Simulation summary

When K2In2S3Te [C2] is calculated with AM05, the ΔEf is -0.91 eV per atom.
When Li2Ga2Se3Te [C2] is calculated with SevenNet-0 (machine-learned potential), the ΔEf is -0.84 eV per atom.
We ran BLYP on Ti2V2CN3 [Cmmm] (remark: doubtful: it includes the strain energy of another functional's geometry) and found that its ΔEf is -1.17 eV per atom.
We ran DFT-r2SCAN on Be2ZnS2Se [Cmc2_1] and found that its ΔEf is -1.05 eV per atom.
When MgIrRhAl [F-43m] is calculated with DFT-r2SCAN, the ΔEf is -0.85 eV per atom.
We ran DFT-HSE06 on Ba2Ir2Al7Cd [P2/m] and found that its ΔEf is -0.53 eV per atom.
When the strontium titanium vanadium oxide SrTiV2O8 [P-3m1] (started as P-3m1) is calculated with DFT-PBEsol, the ΔEf is -2.72 eV per atom.
When the calcium iridium zinc oxide Ca2IrZnO6 [R3] is calculated with MACE-MPA-0 (machine-learned potential), the ΔEf is -1.91 eV per atom.
We ran DFT-PBEsol on the silver iron sulfide AgFeS2 [P6_3/mmc] and found that its ΔEf is -0.32 eV per atom.
We ran DFT-r2SCAN on the cobalt boride CoB [I4_1/amd] and found that its ΔEf is -0.26 eV per atom.
When Sb2S2Se [I4_1md] is calculated with DFT (LDA) (remark: doubtful: it includes the strain energy of another functional's geometry), the ΔEf is -0.06 eV per atom.
We ran DFT-PBEsol on NbZr2SiC4 [P3m1] and found that its ΔEf is -0.02 eV per atom.